compound; space group; method; result
Ba3InAs3; Pnma; r2SCAN+rVV10; "shear modulus μ 20 GPa; modulus of elasticity in tension 50 GPa"
ZrFe2P2; I4/mmm; r2SCAN; E_f -0.79 eV atom⁻¹